rorisite (CaClF) | Kwant, on bands from HSE06 with spin-orbit coupling (remark: or less) | tunnelling current density under 0.3 V reverse bias -6 log₁₀ of A/cm²
MgZnS$_{2}$ (P-4m2), donors: 5, acceptors: 5, bias: 0.3, share: 32 | Kwant, on bands from HSE06's form (at 32% exact exchange) with spin-orbit coupling | tunnelling current density under 0.3 V reverse bias -5.45 log₁₀ of A/cm²
chalcopyrite ZnGeP$_{2}$ (I-42d) | Kwant, on bands from HSE06 with spin-orbit coupling (remark: for an indirect gap, without phonons) | tunnelling current density under 0.3 V reverse bias -4.43 log₁₀ of A/cm²
BiSb$_{3}$S$_{6}$ (P2$_{1}$/m), plane: (0 0 1), donors: 5, acceptors: 5, bias: 0.3, permittivity: 12 | Kwant, on bands from HSE06 with spin-orbit coupling (remark: with a chosen permittivity of 12) | tunnelling current density under 0.3 V reverse bias -0.16 log₁₀ of A/cm²
Mg$_{2}$PtO$_{4}$ (Imma), plane: (1 0 0), donors: 5, acceptors: 5, bias: 0.3 | Kwant, on bands from r2SCAN with spin-orbit coupling | tunnelling current density under 0.3 V reverse bias -3 log₁₀ of A/cm²
Sr$_{2}$SbH (P4/mmm), donors: 5, acceptors: 5, bias: 0.3, permittivity: 16.5 | Kwant, on bands from HSE06 with spin-orbit coupling (remark: for an indirect gap, without phonons, with a chosen permittivity of 16.5) | tunnelling current density under 0.3 V reverse bias 1.52 log₁₀ of A/cm²